Simulation summary

| compound | symmetry | system | functional | calculated E_gap [eV] |
|---|---|---|---|---|
| Ca2 Cd1 P2 Zn1 | P2/m, monoclinic | (2,2) superlattice | HSE12 | 1.6 |
| Co4 Ir1 | C2/m, monoclinic | - | mBEEF | 0.0 |